Hf diffusion along the Σ11 (113)[1-10] symmetric tilt grain boundary in fcc Rh; RPBE (remark: the same calculation in r2SCAN missed its lab check); activation energy including any defect formation (along [1-10]) 2.26 eV; activation energy including any defect formation (along [33-2]) 2.99 eV; activation energy in the easiest direction minus the bulk's -1.02 eV; activation energy in the easiest direction minus the bulk's, plus the segregation energy -1.25 eV
Co diffusion along the Σ5 (001) twist grain boundary in fcc Cu; DFT-r2SCAN (remark: this method missed its lab check); activation energy including any defect formation (along [310]) 0.94 eV; activation energy including any defect formation (along [-130]) 0.94 eV; activation energy in the easiest direction minus the bulk's -1.04 eV; activation energy in the easiest direction minus the bulk's, plus the segregation energy -1.10 eV
As diffusion along the Σ11 (113)[1-10] symmetric tilt grain boundary in fcc Ir; DFT-PBEsol (remark: the same calculation in r2SCAN missed its lab check); activation energy including any defect formation (along [1-10]) 2.83 eV
H transport along the (10-12)/[1-210] symmetric tilt grain boundary in hexagonal close-packed Ru; DFT-PBEsol (remark: the same calculation in r2SCAN missed its lab check); activation energy including any defect formation (along [1-210]) 0.33 eV; activation energy including any defect formation (along [10-1-1]) 0.84 eV; activation energy in the easiest direction minus the bulk's -0.25 eV; activation energy in the easiest direction minus the bulk's, plus the segregation energy -0.36 eV